Calculated properties

According to M06-HF, tetragonal SrTaNO₂ in No. 99 has a calculated band gap of 8.61 eV. In experiments on SrTaNO2 (perovskite, I4/mcm), the optical gap is 2.1 eV (powder, from absorption onset wavelength, diffuse reflectance).
At the HSE06 hybrid DFT level, orthorhombic CaLu₂O₄ in No. 63 shows a calculated band gap of 4.76 eV.